DFT results

At the ωB97M-V/C-PCM//B3LYP-D4 level, the aqueous cleavage of the Sn-O bond of Sn(OH)3-OSn(OH)2CH3 (a cluster model of a tin-oxo resist) by H2O2 (keeping its O-O bond) (3 further explicit waters, etchant at 1 mol/L, a path on which the metal first binds the new group) (remark: this method missed its lab check; in ωB97M-V/SMD it lies below a neighboring minimum, so is no barrier from that side; includes the metal's uptake of water; the metal may hold too few waters; forms with a further bridge, which can be much lower, were left out) shows a free energy of the third transition state (Sn-O bond breaking) with respect to the isolated reactants at 25 °C of -0.1 kJ mol⁻¹.

At the r²SCAN-D4//ωB97X-D3(BJ) level, gaseous BHI (name: hydridoiodoboron) (remark: not checked against measurements) shows a vertical ionisation energy (VIE) of 8.40 eV, an EA (vertical) of 0.59 eV, an adiabatic electron affinity (EA_a) of 0.91 eV and a first VDE of the corresponding monoanion of 1.58 eV.

According to optB88-vdW//r²SCAN+rVV10, the reaction tBuCOOH → O2CtBu* + H* (by O-H scission, with the H going to the surface's N; tBuCOOH = pivalic acid) on clean TiN(100) surface (1.16 nm² cell) (remark: not checked against measurements) has an energy change of reaction from isolated reactants to adsorbed products of -1.86 eV.

According to HSE06 on r²SCAN geometries, an O atom (bonded to 4 In; 2.71 Å from the defect) at an O vacancy holding one H (charge +1; as H on metal; the missing O was bonded to 4 In; nearest metals In at 2.2 Å, In at 2.3 Å, In at 2.5 Å, In at 2.5 Å and Ga at 3.5 Å) in amorphous InGaZnO4 of low density (5.53 g/cm³) (remark: such values missed their lab check; a learned potential made the glass) has a ¹⁷O C_Q of 3.13 MHz.

At the rev-vdW-DF2 level, the reaction Rh(CH3CH(CH2)CH3)(PF3)2* → Rh(CH3C(CH2)CH3)(PF3)2* + H* on Al/Rh-terminated RhAl(110) (remark: this method missed its lab check; further bonds break past the saddle) shows a forward activation barrier from the adsorbed reactant of 0.54 eV.

According to RPA@PBEsol//r²SCAN+rVV10, HCl/α-cristobalite SiO2(101) with 4.9 Cl nm⁻² (coverage 0.61 per nm², intact) (remark: not checked against measurements) has an adsorption energy, defined as E(adsorbate/surface) − E(surface) − E(free adsorbate) of -0.10 eV.

According to collision-limit rate theory on CCSD(T)//ωB97X-D3(BJ), the exchange reaction TaI5(g) + BH3(g) → TaHI4(g) + BH2I(g) (remark: not checked against measurements; no saddle was found, and the real rate may be far lower; one step's saddle wasn't found in DFT) has a log10 of an upper limit on the rate constant (cm³ molecule⁻¹ s⁻¹) at 100 °C in the high-pressure limit of -11.7, a log10 of an upper limit on the rate constant (cm³ molecule⁻¹ s⁻¹) at 200 °C in the high-pressure limit of -10.9, a log10 of an upper limit on the rate constant (cm³ molecule⁻¹ s⁻¹) at 300 °C in the high-pressure limit of -10.3 and a log10 of an upper limit on the rate constant (cm³ molecule⁻¹ s⁻¹) at 400 °C in the high-pressure limit of -9.9.

At the r²SCAN+rVV10//rev-vdW-DF2 level, SiCl3OCH(CH2N(CH3)2)(CH3) adsorbed on Ni/Si-terminated NiSi(111) (remark: the same calculation in rev-vdW-DF2 missed its lab check on binding energies) shows a ΔG_ads (harmonic approximation, 200 °C, 10 Pa) of -0.17 eV, a ΔG_ads (harmonic approximation, 300 °C, 10 Pa) of 0.14 eV and a ΔG_ads (harmonic approximation, 400 °C, 10 Pa) of 0.44 eV.

At the transition-state theory on HSE06-D3(BJ)//r²SCAN+rVV10 level, the reaction MoOCl4 → MoOCl3* + Cl* on native oxide of tungsten, modeled as amorphous WO3 with 4.1 OH per nm² (1.46 nm² cell, gas at 10 Pa) (remark: r2SCAN+rVV10 missed its lab check on sticking probabilities; one patch of a glass that a learned potential made; the product can fall back, so it assumes a further step that takes 1 s; with estimated vibrations) shows a log10(r_net / s⁻¹) per site at 150 °C, competing reactions neglected of -1.3, a log10(r_net / s⁻¹) per site at 250 °C, competing reactions neglected of -3.8, a log10(r_net / s⁻¹) per site at 350 °C, competing reactions neglected of -5.4 and a log10(r_net / s⁻¹) per site at 450 °C, competing reactions neglected of -6.7.

At the transition-state theory on rev-vdW-DF2//r²SCAN+rVV10 level, the reaction [C2H3O2]* + RuCpEt(CO)2 → [C2H3O2]Ru(C5H5)Et(CO)* + CO (RuCpEt(CO)2 = dicarbonyl(cyclopentadienyl)(ethyl)ruthenium) at a full inhibitor layer of acetic acid (bound by AcOH + NH2* → C2H3O2* + NH3; 4.3 per nm²) on a-Si3N4 slab terminated by NH2 (4.3 nm⁻²) and NH (4.3 nm⁻²) (1.16 nm² cell, gas at 10 Pa) (remark: not checked against measurements; from a constrained structure, not a true saddle; its edge-sharing tetrahedra may be unusually reactive; one patch of a glass that a learned potential made; the separated products may be too high; the slab has a lower form; with estimated vibrations) shows a log10(r_net / s⁻¹) per site at 150 °C, competing reactions neglected of -22.0, a log10(r_net / s⁻¹) per site at 250 °C, competing reactions neglected of -18.5 and a log10(r_net / s⁻¹) per site at 350 °C, competing reactions neglected of -16.1.

At the RPBE//r²SCAN+rVV10 level, the reaction SiH3* → SiH3(g) (desorption of a radical) at a surface C atom at a step's edge on otherwise H-covered 4H-SiC(0001) with bilayer steps (a neighbouring C bears H, 2.62 nm² cell) (remark: not checked against measurements) shows a desorption reaction energy of 2.70 eV.

According to r²SCAN-D4//ωB97X-D3(BJ), gaseous Mo(EtCp)(CO)(NO) (name: carbonyl(ethylcyclopentadienyl)(nitrosyl)molybdenum) (remark: not checked against measurements) has an EA (vertical) of 1.20 eV, an adiabatic electron affinity (EA_a) of 1.50 eV and a first VDE of the corresponding monoanion of 2.01 eV.

At the rev-vdW-DF2 level, CH3NCCH2/IrSi(011), Si-terminated, axes b < a < c shows a shortest adsorbate-to-substrate C–Si bond distance of 2.03 Å, a shortest adsorbate-to-substrate C–Ir bond distance of 2.05 Å, a shortest adsorbate-to-substrate N–Si bond distance of 1.82 Å, a C–H bond length in the adsorbate of 1.10 Å, an intramolecular C–C bond length of the adsorbed species of 1.46 Å and a maximum C–N bond distance in the adsorbate of 1.46 Å.

According to ωB97M-V//PBE0-D3(BJ), the gas-phase reaction BMe3(NH3) → BMe3 + NH3 (remark: this method missed its lab check) has a reaction enthalpy for bond cleavage at 298 K of 55.0 kJ mol⁻¹, a Gibbs free energy change of the reaction at 298 K and 1 bar of 3 kJ mol⁻¹, a Gibbs free energy change of the reaction at 500 K and 1 bar of -30 kJ mol⁻¹ and a Gibbs free energy change of the reaction at 700 K and 1 bar of -61 kJ mol⁻¹.

At the ωB97X-D3(BJ) level, gaseous InCl2(Me-amd)⁻ (doublet, anion of: dichloro(N,N'-dimethylacetamidinato)indium) shows a minimum In–Cl distance between central atom and ligand of 2.455 Å, a longest In–Cl distance from the central atom to a ligand of 2.514 Å, a minimum In–N distance between central atom and ligand of 2.198 Å, a longest In–N distance from the central atom to a ligand of 2.502 Å, a bond angle ∠(Cl–In–Cl) of 105 ° and a min ∠Cl-In-N of 93 °.

According to LAK on r²SCAN geometries, an In atom (bonded to 5 O; 3.45 Å from the defect) at an O vacancy holding two H (charge 0; as two H on metals; the missing O was bonded to 3 In; nearest metals In at 1.7 Å, In at 2.3 Å, In at 2.3 Å, In at 3.1 Å and In at 3.6 Å) in amorphous indium gallium zinc oxide with an atomic ratio of In:Ga:Zn = 10:1:1 (remark: such values missed their lab check, which had only other elements; a learned potential made the glass) has a ¹¹⁵In C_Q of -251 MHz.